Calculated properties

Within r²SCAN, CaSr<sub>2</sub>BaO<sub>4</sub> in P4/mmm is found to have an enthalpy of formation of -2.9 eV/atom.
Within r2SCAN+SOC, Sc<sub>2</sub>SbTe in R-3m (remark: doubtful: it includes the strain energy of another functional's geometry) is found to have an enthalpy of formation of -1.2 eV/atom.
Within PET-OMAD-S (machine-learned potential), an atomically thin sheet of GaInTe<sub>2</sub> in P-3m1 (1 layer thick) (remark: doubtful: it includes the strain energy of another functional's geometry) is found to have an enthalpy of formation of -0.3 eV/atom.
Within r2SCAN+D3(BJ), an atomically thin sheet of ReWTaS<sub>6</sub> in Cm (1 layer thick) is found to have an enthalpy of formation of -1.0 eV/atom.